DFT results

DFT-HSE06 run on Zn3SSeTe(100) in #44, 10.1 Å thin film finished: average nearest-neighbor distance = 2.410 Å, film thickness (nucleus to nucleus) = 8.844 Å, shortest interatomic distance = 2.292 Å
DFT-r2SCAN run on LaCu2GaGe(100) in #129, 6.3 Å thin film finished: average nearest-neighbor distance = 2.553 Å, film thickness (nucleus to nucleus) = 4.318 Å, shortest interatomic distance = 2.335 Å
DFT-PBEsol run on Y2Pd2In, slab model of the (100) surface, thickness of about 8 Å, with substitution of the outermost Pd by Ge finished: average nearest-neighbor distance = 2.839 Å, thickness t measured between outermost atomic centres = 6.179 Å, nearest-neighbor distance between a substituted site and the rest of the film = 2.754 Å
DFT-r2SCAN run on AgZnGa(11-20) in #156, 5.8 Å thin film finished: average nearest-neighbor distance = 2.555 Å, film thickness (nucleus to nucleus) = 4.268 Å, shortest interatomic distance = 2.535 Å
DFT-PBEsol run on KBr3 in P-1, (001) surface, 21.0 Å film finished: average nearest-neighbor distance = 2.733 Å, film thickness (nucleus to nucleus) = 19.94 Å, shortest interatomic distance = 2.525 Å
DFT-r2SCAN run on NiAl12 in Im-3, (001) surface, 7.5 Å film finished: average nearest-neighbor distance = 2.611 Å, film thickness (nucleus to nucleus) = 6.457 Å, shortest interatomic distance = 2.505 Å
DFT-r2SCAN run on Ti2Ge(101) in #140, 7.8 Å thin film finished: average nearest-neighbor distance = 2.612 Å, film thickness (nucleus to nucleus) = 6.364 Å, shortest interatomic distance = 2.578 Å
DFT-PBEsol run on KGdS2(11-20) in #166, 8.1 Å thin film finished: average nearest-neighbor distance = 2.752 Å, film thickness (nucleus to nucleus) = 6.288 Å, shortest interatomic distance = 2.590 Å
DFT-PBEsol run on Ga2PAs, slab model of the (110) surface, thickness of about 10 Å, with substitution of the outermost As by Sb finished: average nearest-neighbor distance = 2.378 Å, thickness t measured between outermost atomic centres = 10.12 Å, nearest-neighbor distance between a substituted site and the rest of the film = 2.577 Å
DFT-HSE06 run on K4BeP2 in R-3m, (11-20) surface, 11.0 Å film finished: average nearest-neighbor distance = 2.658 Å, film thickness (nucleus to nucleus) = 8.528 Å, shortest interatomic distance = 1.984 Å
DFT-r2SCAN run on Cu2HgGeSTe3 in Cm, (010) surface, 8.5 Å film finished: average nearest-neighbor distance = 2.403 Å, film thickness (nucleus to nucleus) = 8.284 Å, shortest interatomic distance = 2.142 Å
DFT-r2SCAN run on Nb5Mo4(110) in #139, 20.4 Å thin film finished: average nearest-neighbor distance = 2.744 Å, film thickness (nucleus to nucleus) = 18.17 Å, shortest interatomic distance = 2.714 Å
DFT-r2SCAN run on Ta4MoC4 in I4/m, (100) surface, 3.5 Å film finished: average nearest-neighbor distance = 2.069 Å, film thickness (nucleus to nucleus) = 2.846 Å, shortest interatomic distance = 2.047 Å
DFT-r2SCAN run on CaGa3Al(100) in #107, 13.0 Å thin film finished: average nearest-neighbor distance = 2.700 Å, film thickness (nucleus to nucleus) = 11.14 Å, shortest interatomic distance = 2.473 Å
DFT-r2SCAN run on ScInAl2N4(010) in #12, 7.6 Å thin film finished: average nearest-neighbor distance = 2.018 Å, film thickness (nucleus to nucleus) = 6.476 Å, shortest interatomic distance = 1.895 Å
DFT-r2SCAN run on chalcopyrite CdSnSb2(110), 9.2 Å thin film finished: average nearest-neighbor distance = 2.800 Å, film thickness (nucleus to nucleus) = 7.845 Å, shortest interatomic distance = 2.739 Å
DFT-PBEsol run on PdAu4Al in Amm2, (010) surface, 8.0 Å film finished: average nearest-neighbor distance = 2.594 Å, film thickness (nucleus to nucleus) = 6.113 Å, shortest interatomic distance = 2.475 Å
DFT-r2SCAN run on YIrO4 in P21/c, (001) surface, 3.6 Å film finished: average nearest-neighbor distance = 1.920 Å, film thickness (nucleus to nucleus) = 3.100 Å, shortest interatomic distance = 1.821 Å
DFT-r2SCAN run on VPd(100) in #129, 9.2 Å thin film (remark: doubtful: the cells may be in different spin or electronic states, so their differences needn't come from the stated change) finished: average nearest-neighbor distance = 2.544 Å, film thickness (nucleus to nucleus) = 7.827 Å, shortest interatomic distance = 2.520 Å
DFT-PBEsol run on Sc4GeS3, slab model of the (100) surface, thickness of about 8 Å, with substitution of the outermost Sc by Ce finished: average nearest-neighbor distance = 2.620 Å, thickness t measured between outermost atomic centres = 7.593 Å, nearest-neighbor distance between a substituted site and the rest of the film = 2.613 Å
DFT-PBEsol run on VW, slab model of the (001) surface, slab thickness ca. 9 Å, Miller indices {110} in the underlying cubic lattice, Hf substitution at the outermost V positions finished: average nearest-neighbor distance = 2.643 Å, thickness t measured between outermost atomic centres = 6.964 Å, nearest-neighbor distance between a substituted site and the rest of the film = 2.651 Å
DFT-r2SCAN run on BaGa2Al4(110) in #65, 8.6 Å thin film finished: average nearest-neighbor distance = 2.728 Å, film thickness (nucleus to nucleus) = 7.535 Å, shortest interatomic distance = 2.519 Å
DFT-r2SCAN run on PtAg3(100) in #139, 4.0 Å thin film finished: average nearest-neighbor distance = 2.740 Å, film thickness (nucleus to nucleus) = 2.545 Å, shortest interatomic distance = 2.737 Å
DFT-r2SCAN run on Hf2Ni2Zn3(100) in #12, 12.3 Å thin film finished: average nearest-neighbor distance = 2.453 Å, film thickness (nucleus to nucleus) = 10.39 Å, shortest interatomic distance = 2.408 Å
DFT-r2SCAN run on V4Cr5(110) in #139, 18.3 Å thin film finished: average nearest-neighbor distance = 2.448 Å, film thickness (nucleus to nucleus) = 16.24 Å, shortest interatomic distance = 2.399 Å
r²SCAN+D3(BJ) run on sodium zirconium chloride in #148, isolated sheet, number of layers: 3 finished: average nearest-neighbor distance = 2.545 Å, thickness t measured between outermost atomic centres = 14.28 Å, mean layer spacing = 5.723 Å
DFT-PBEsol run on HgSnBi2, slab model of the (11-20) surface, slab thickness ca. 9 Å, Miller indices {110} in the underlying cubic lattice, Cd substitution at the outermost Hg positions finished: average nearest-neighbor distance = 3.025 Å, thickness t measured between outermost atomic centres = 7.065 Å, nearest-neighbor distance between a substituted site and the rest of the film = 3.021 Å
DFT-PBEsol run on Mn3Fe(100) in #139, 5.2 Å thin film (remark: doubtful) finished: average nearest-neighbor distance = 2.392 Å, film thickness (nucleus to nucleus) = 3.472 Å, shortest interatomic distance = 2.372 Å
DFT-r2SCAN run on HfZrNb2Si2 in I4mm, (100) surface, 5.7 Å film finished: average nearest-neighbor distance = 2.688 Å, film thickness (nucleus to nucleus) = 4.014 Å, shortest interatomic distance = 2.624 Å
DFT-r2SCAN run on Y5CuTe4(110) in #87, 20.1 Å thin film finished: average nearest-neighbor distance = 2.893 Å, film thickness (nucleus to nucleus) = 19.33 Å, shortest interatomic distance = 2.629 Å
DFT-HSE06 run on SrYAuSe3 in P21/m, (010) surface, 4.1 Å film finished: average nearest-neighbor distance = 2.694 Å, film thickness (nucleus to nucleus) = 3.603 Å, shortest interatomic distance = 2.538 Å
DFT-r2SCAN run on Rh3Sn(10-10) in #194, 9.6 Å thin film finished: average nearest-neighbor distance = 2.682 Å, film thickness (nucleus to nucleus) = 8.023 Å, shortest interatomic distance = 2.614 Å